Simulation summary

| compound | space group | method | result |
|---|---|---|---|
| orthorhombic LaCu2Al4Si | Pmm2 | DFT (r2SCAN) | n(La 5d) per atom summed over filled states 2.4; lanthanum 5d band centre (filled states only, Fermi level at zero) -2.53 eV; n(La 4f) per atom summed over filled states 0.2; lanthanum 4f band centre (filled states only, Fermi level at zero) -1.72 eV; n(Cu 3d) per atom summed over filled states 9.7; copper 3d band centre (filled states only, Fermi level at zero) -4.09 eV |
| rhombohedral TlIn2NpI6 | R3 | hybrid DFT (HSE06) | calculated energy gap 2.88 eV |